Within PBEsol, rhombohedral Co3FeMnSc (R3m, #160) is found to have a ScMnFe4–ScMnCo4 mixing energy (F-43m endmembers as reference) of -8.892 meV/atom, a Poisson's ratio from the Hill-averaged bulk and shear moduli of 0.308, a longitudinal sound velocity vl (polycrystalline) of 5.729 km s⁻¹, a shear sound speed (polycrystalline) of 3.017 km s⁻¹ and a θD from elastic constants of 432.8 K.